DFT results

We ran PBE0-D3(BJ)//ωB97X-D3(BJ) on the gas-phase dissociative electron attachment e⁻ + NiI → Ni⁻ + I (remark: not checked against measurements; includes a large, rough spin-orbit shift) and found that its thermochemical threshold at 0 K is 1.85 eV. When a C atom (in C8H10O2Ru; bonded to 2 H, C and Ru; one of 2 alike) of the adsorbed product of the step Ru(dmbd)(CO)3 → Ru(dmbd)(CO)2* + CO (dmbd = 2,3-dimethylbutadiene) on (0001) face of beta-Si$_3$N$_4$ bearing 6.0 NH$_2$ and 6.0 NH species per square nanometre (coverage = 0.67/nm2) is calculated with HSE06 ΔSCF on r2SCAN+rVV10 geometries (remark: its lab check passed, but had no case like this; the product may have lower forms), the C 1s XPS peak position on a binding-energy scale zeroed at the adsorbate-free surface's vacuum level and calibrated with one measured line is 287.74 eV. We ran DFT-HSE06 on a hydrogen–magnesium defect pair ($\mathrm{H_{i}}$–$\mathrm{Mg_{Ga}}$) in monoclinic Ga$_2$O$_3$ (charge +1, spin 1/2, on the Ga site with 6 O at a mean 2.00 Å, about C1 symmetry, nucleus: Ga with 6 O at 1.93 to 2.11 Å, 2.11 Å from the atom with the most spin) (remark: the isotropic part lacks core polarization) and found that its smallest-magnitude principal value of the ⁶⁹Ga hyperfine tensor is -37.6 MHz, its ⁶⁹Ga A-tensor eigenvalue of intermediate magnitude is -38.3 MHz and its principal value of A(⁶⁹Ga) with the greatest magnitude is -39.0 MHz. When phosphorus at the silicon position ($\mathrm{P_{Si}}$) in zircon-type ZrSiO$_4$ (chemical potentials referenced to the elemental phases) is calculated with rev-vdW-DF2 with HSE06 band edges (remark: not checked against measurements), the formation energy (E$_F$ = E$_g$/2) is 1.64 eV and the most stable charge state with the Fermi level at midgap is 1 e. When (0001)-oriented wurtzite Al$_{0.67}$Sc$_{0.33}$N between short-circuited titanium-terminated TiN(111) electrodes (8 cation planes thick, ordered alloy with zigzag chains of the rarer cation, at +1% biaxial strain, rock-salt TiN strained to fit the film, abrupt single-domain model) is calculated with RPBE on r2SCAN+rVV10 geometries (remark: the same calculation in r2SCAN+rVV10 missed its lab check; includes any change in the interface's bonding), the n-type SBH difference between polarization states (away from minus toward the electrode) is -0.97 eV. When a Zn atom (neighbours O at 1.87, 1.91 and 1.92 Å; H at 1.76 Å; nearest metal Zn at 2.81 Å; 1.76 Å from the defect) at interstitial H (charge 0; as H on metal; nearest metals Zn at 1.7 Å, Zn at 1.8 Å, Ga at 2.6 Å, Ga at 3.3 Å and Zn at 3.3 Å) in low-density amorphous InGaZnO$_4$ (5.53 g/cm³) is calculated with HSE06 on r2SCAN geometries (remark: a learned potential made the glass; this form is never the stable one in HSE06), the s-orbital spin population in the atom's PAW sphere is -0.009 electrons, the α minus β p-electron population in the atom's PAW sphere is 0.008 electrons and the n$_d$↑ − n$_d$↓ in the atom's PAW sphere is 0.047 electrons. We ran binary-encounter-Bethe (BEB) theory on Hartree-Fock orbitals with an ωB97M-V threshold on gaseous Hnacnac (name: N,N'-dimethyl-2,4-pentanediimine (enamine)) (remark: not checked against measurements) and found that its Maxwellian EII rate coefficient at kT_e = 2 eV is 1e-15 m³/s, its Maxwellian EII rate coefficient at kT_e = 3 eV is 5.8e-15 m³/s, its Maxwellian EII rate coefficient at kT_e = 5 eV is 3.1e-14 m³/s and its Maxwellian EII rate coefficient at kT_e = 10 eV is 1.5e-13 m³/s. When a Ti atom (in I3Ti; bonded to 3 I, and to 3 Si of the surface) of reacted TiI4 (split into I3Ti (on Si) and I (on Si)) on bare Si(100) in the p(2×2) buckled-dimer reconstruction (coverage = 0.85/nm2) is calculated with r2SCAN ΔSCF on r2SCAN+rVV10 geometries (remark: not checked against measurements; other products may be lower; less sure, as electrons probably drifted into a level that the hole pulls down; less sure for a transition metal in a compound), the core-level Ti 2p3/2 binding-energy shift (relative to Ti bonded to 4 I in gaseous titanium tetraiodide) is -3.00 eV and the final-state (screening) part of the Ti 2p3/2 shift (relative to Ti bonded to 4 I in gaseous titanium tetraiodide) is -2.29 eV. When an isolated pair of neutral Ge and Hg atoms (lowest electronic state found, positive if the Hg end is positive) is calculated with scalar-relativistic r2SCAN, the μ(R = 1.4 Å) is 0.37 D, the μ(R = 1.5 Å) is 0.64 D, the μ(R = 1.6 Å) is 0.86 D, the μ(R = 1.8 Å) is 1.19 D, the μ(R = 2 Å) is 1.44 D and the μ(R = 2.2 Å) is 1.60 D. We ran rev-vdW-DF2 on the reaction RhO(MeCp)* → Rh(MeCp)* + O* on Rh(211) and found that its length of the breaking Rh-O bond in the transition state is 2.39 Å, its ν$_{imag}$ of the transition state (magnitude, slab frozen) is 157 cm^-1, its transition-state net Bader charge of the adsorbate is -0.68 e and its ZPE correction to the forward barrier is 0.00 eV. When an isolated pair of neutral As and Sr atoms (lowest electronic state found, relative to the separate atoms) is calculated with scalar-relativistic CCSD(T) (remark: not checked against measurements), the interaction potential at an internuclear distance of 0.4 Å is 3786.6 eV, the interaction potential at an internuclear distance of 0.45 Å is 2703.0 eV, the interaction potential at an internuclear distance of 0.5 Å is 1998.5 eV, the interaction potential at an internuclear distance of 0.6 Å is 1107.5 eV, the interaction potential at an internuclear distance of 0.7 Å is 622.7 eV and the interaction potential at an internuclear distance of 0.8 Å is 376.8 eV. When a supported Au_5 cluster on bare TaC(100) (putative global minimum, unreacted with the surface) is calculated with DFT-PBEsol (remark: the same calculation in r2SCAN+rVV10 missed its lab check; a larger cell may hold a lower, longer shape), the E$_b$/n relative to isolated adatoms (positive = attractive) is 0.39 eV, the adatom detachment energy (one atom, final state an isolated adatom) is 0.69 eV, the formation energy per metal atom (reference: bulk metal) is 0.52 eV, the per-atom atomisation energy of the adsorbed cluster into gas-phase atoms, leaving the clean slab is 3.21 eV and the energy required to break up into separate 3- and 2-atom clusters on the surface is 1.05 eV. We ran HISS on rhodium at the silicon position ($\mathrm{Rh_{Si}}$) in zinc-blende SiGe (alloy with ordered site occupancy, spin-only moment 1 μ_B at charge state 0, 0 μ_B at charge state -1) (remark: the same atoms are lower as another defect; this method missed its lab check) and found that its (0/-1) CTL above the VBM is 0.93 eV and its (0/-1) CTL below the CBM is 0.42 eV. We ran r2SCAN-D4//ωB97X-D3(BJ) on gaseous CoS⁺ (quintet, cation of: cobalt monosulfide) (remark: the triplet is spin-contaminated, so the true gap may differ much) and found that its relative electronic energy of the triplet (quintet = 0) is 0.50 eV. We ran r2SCAN+rVV10 on (cyclopentadienyl)tris(dimethylamido)hafnium adsorbed on a full inhibitor layer of butylphosphonic acid (bound by BuPO3H2 + OH* → PC4H10O3* + H2O; 3.3 per nm²), less one molecule per cell, on amorphous HfO2 with 6.7 OH per nm² (1.19 nm² cell) (remark: not checked against measurements; one patch of a glass that a learned potential made) and found that its non-dissociative adsorption energy (negative if bound) is -1.22 eV. When Sb on In's site in bixbyite In2O3 (Ia-3) (S6-symmetric In site, charge +2, no free-carrier scattering, 1e20 defects/cm³) is calculated with HSE06 (partly with r2SCAN force constants) + T-matrix and Boltzmann transport (remark: the same calculation in r2SCAN missed its lab check on dopants that give free carriers; the defect's scattering is probably a little low), the κ$_L$ (300 K, defect IFC perturbation only) is 12.2 W/mK. When Hf$_{0.5}$Zr$_{0.5}$O$_2$ in the tetragonal P42/nmc structure with V replacing 12.5% of the cations and N replacing 6.25% of the anions (zero external stress, random alloy modelled by one Hf$_{14}$Zr$_{14}$V$_4$O$_{60}$N$_4$ SQS) is calculated with r2SCAN+rVV10 (remark: the tetragonal cell is distorted, and is tetragonal only on average), the crystal volume per cation-sublattice site is 33.29 Å3. We ran ωB97M-V/SMD//B3LYP-D4 with no outer waters on the aqueous conversion of [Co(C3H5NO2S)(H2O)3] (octahedral, quartet, ligand bound by 1 amine N, 1 carboxyl O and 1 thiol S) to [Co(C3H5NO2S)(H2O)2] (trigonal bipyramidal, quartet, ligand bound by 1 amine N, 1 carboxyl O and 1 thiol S) (balanced by liquid water; ligand, in any protonation state: L-cysteinate) (remark: not checked against measurements) and found that its ΔG° at 25 °C is 4.7 kJ mol⁻¹. We ran DFT (LDA) on wurtzite AlN with Be on 16.7% of the cation sites and Ge on 16.7% of the cation sites (stress-free, one quasi-random Al32Be8Ge8N48 cell) (remark: not checked against measurements) and found that its a-axis length is 3.048 Å and its unit-cell dimension along the c axis is 4.904 Å. We ran ωB97M-V//ωB97X-D3(BJ) on the gas-phase dissociation AlMeCl → AlMe + Cl (remark: not checked against measurements) and found that its bond strength (BDE, 0 K) is 3.51 eV. We ran transition-state theory on rev-vdW-DF2//r2SCAN+rVV10 on HfCl4 adsorbed on a full inhibitor layer of trimethoxy(propyl)silane (bound by Si(nPr)(OMe)3 + H* → SiC5H13O2* + CH4O; 1.6 per nm²) on a-Ta$_2$O$_5$ slab with 4.7 surface OH per nm² (at a gas pressure of 10 Pa, in a 1.27 nm² simulation cell) (remark: not checked against measurements; one patch of a glass that a learned potential made; the slab has a lower form; with estimated vibrations) and found that its log10 θ$_{mol}$,eq (fractional, non-reactive) at 250 °C is -0.8. When cleavage of nitrogen from surface-bound CH$_3$C(CH$_2$)(CH$_3$)N, with CH$_3$C(CH$_2$)CH$_3$ and N both staying adsorbed, on Mo$_3$Si(110) terminated by silicon is calculated with rev-vdW-DF2 (remark: not checked against measurements), the Δ$_r$E for separately adsorbed species is 1.01 eV. When the gas-phase dissociative ionization e⁻ + ZrCl3(OEt) → ZrCl3⁺ + OEt + 2 e⁻ is calculated with ωB97M-V//ωB97X-D3(BJ) (remark: not checked against measurements; a structure keeps a stray imaginary mode), the thermochemical threshold at 0 K is 12.83 eV. We ran r2SCAN+rVV10 on one Au atom on a free-standing 1H-WS$_2$ monolayer with an S tetravacancy, two adjacent sites vacant in both the top and bottom faces (remark: this method missed its lab check) and found that its penetration transition-state energy vs. free atom is -0.50 eV, its energy of the penetration transition state referenced to bulk Au is 3.32 eV and its saddle-point energy for permeation through the sheet, relative to an adatom on the pristine sheet is 0.47 eV. We ran r2SCAN+rVV10 on an Al atom (bonded to 2 C and 2 Cl; one of 2 alike) of gaseous chlorodimethylaluminium dimer ([AlMe2Cl]2) (free molecule) and found that its Al-C bond distance is 1.94 Å and its Al-Cl bond distance is 2.31 Å. We ran LAK + a wind-force scattering model on the impurity-diffusion jump of one silver atom into a neighboring ruthenium vacancy in Ru (P6$_3$/mmc, no. 194) (migration path of 2.64 Å, initial-to-final site vector (0.33, 0.67, 0.5) in crystal coordinates) (remark: the same calculation in r2SCAN missed its lab check; its sign is often wrong in transition metals) and found that its K (= Z*$_w$·ρ, j ∥ jump direction, negative along the electron flow) is 26 μΩ cm. We ran HSE06 on r2SCAN+rVV10 geometries on Y substituting for Hf at the 180° domain wall on (010) in ferroelectric orthorhombic (Pca2_1) Hf$_{0.5}$Zr$_{0.5}$O$_2$ (with the tetragonal pattern reversed and the polar layers in register, which is locally Pbca, cations ordered in planes that alternate along c, at +1% biaxial strain across the polar axis, charge -1, defect at (0, 0, 0) of the non-polar parent's cell, one defect per 53 Å² of wall, wall moving with oxygen crossing the cation plane) (remark: not checked against measurements) and found that its clean-wall barrier for an equal wall area is 0.897 eV. We ran scalar-relativistic r2SCAN on an isolated neutral S–Ar atom pair (most stable electronic state found, plus sign indicates excess positive charge on the Ar side) and found that its μ(R = 1.6 Å) is 3.13 D, its μ(R = 1.8 Å) is 3.16 D, its μ(R = 2 Å) is 2.97 D, its μ(R = 2.2 Å) is 2.63 D, its μ(R = 2.4 Å) is 1.27 D and its μ(R = 2.6 Å) is 0.89 D. When $\mathrm{W_{i}}$ migration in NiSi (Pnma, no. 62) (lattice constants ordered as b < a < c) is calculated with DFT-r2SCAN, the Q$_B$(W, TS) from Bader charge analysis is 0.47 e, the magnetic moment of W at the transition state is 0.0 μB, the saddle-point relaxation volume is 23.9 Å3, the d$_{min}$(W-Ni) at the TS is 2.38 Å and the d$_{min}$(W-Si) at the TS is 2.41 Å. When Hf$_{0.5}$Zr$_{0.5}$O$_2$ (polar orthorhombic, Pca2_1) with Y on 6.25% of cation sites and O-site vacancies of which 1.56% of O sites are compensating and 3.12% uncompensated (0 GPa, one Hf$_{15}$Zr$_{15}$Y$_2$O$_{61}$ quasirandom supercell, spatially uniform +P to −P switching, tetragonal pathway) is calculated with r2SCAN+rVV10 (remark: this method missed its lab check; real films switch at far lower fields), the intrinsic switching field from the maximum slope of the energy path, forward is 8.8 MV/cm and the intrinsic coercive field from the maximum slope of the switching path, backward is 7.2 MV/cm. We ran r2SCAN+rVV10//rev-vdW-DF2 on the reaction CH3C* → CH2C* + H* on Si-terminated C49-TiSi2(021) (axes a < c < b) (remark: the same calculation in rev-vdW-DF2 missed its lab check) and found that its forward barrier E$_a$,fwd, referenced to the adsorbed reactant is 1.19 eV. We ran r2SCAN+rVV10 on H$_2$O$_2$ adsorbed on the clean Co(0001) surface (molecularly adsorbed at 1.19 per nm²) (remark: at best metastable, as a reacted form is lower in r2SCAN+rVV10) and found that its length of the shortest adsorbate-to-surface O-Co bond is 2.11 Å, its largest O-O bond length change, adsorbed minus free molecule is 0.018 Å and its largest change in O–H bond distance upon adsorption is 0.018 Å.